* Ca4Pt4Si3Ge (space group R3): DFT (r2SCAN) crystal density 7.044 g/cm3, ⟨dNN⟩ 2.594 Å, unit-cell edge length a 9.025 Å, lattice constant c 11.00 Å, mean Si–neighbor distance (3 nearest neighbors) 2.304 Å, mean Ge–neighbor distance (3 nearest neighbors) 2.398 Å
* CuGePSe (space group R3m): hybrid DFT (HSE06) calculated Eg 0.00 eV
* NaCuCd4In2S8 (space group Amm2): DFT (PBEsol) calculated Eg 0.46 eV
* Pt3Ag5 (space group P4/mmm), neutral Ag vacancy (site 1 of 3), 32-atom cell: DFT (r2SCAN) average displacement of first-nearest-neighbor atoms away from the defect site -0.022 Å, largest atomic shift in the host crystal 0.037 Å
* BiAlTe3(001) slab (space group #11), 21.4 Å slab: r²SCAN+D3(BJ)-ATM calculated direct band gap 0.442 eV
* Fe2CoNi3(100) slab (space group #65), 6.9 Å slab: hybrid DFT (HSE06) net magnetic moment μ 1.76 μB/atom
* HfTi5Co4Li6 (space group Amm2): DFT (r2SCAN) formation energy per atom 0.04 eV/atom
* Ta2RuAl3 (space group P63/mmc), (10-10) surface, 13.3 Å film: r²SCAN+SOC (remark: doubtful: it includes the strain energy of another functional's geometry) γ_surf 2.00 J m⁻²
* FePdSb4 (space group P21/c), (010) surface, 12.7 Å film: WC (remark: doubtful: the cells may differ in a second way, such as a distortion that only some of them made, so their differences needn't come from the stated change) vacuum work function 4.19 eV
* Sc4Cu2ZnAl (space group #166), neutral Vac_Zn, 32 atoms per supercell: DFT (r2SCAN) average displacement of first-nearest-neighbor atoms away from the defect site -0.046 Å, largest atomic shift in the host crystal 0.094 Å
* AgCu3Al2(11-20) slab (space group #156), 5.5 Å slab: DFT (PBEsol) (remark: doubtful: this method may have relaxed the cell to another structure than the given one) average DOS within approximately ±0.2 eV of the Fermi level 0.335 states/eV per atom
* SrTeO4 (space group #13): DFT (PBEsol) directionally averaged hole effective mass (harmonic mean) 2.453 mₑ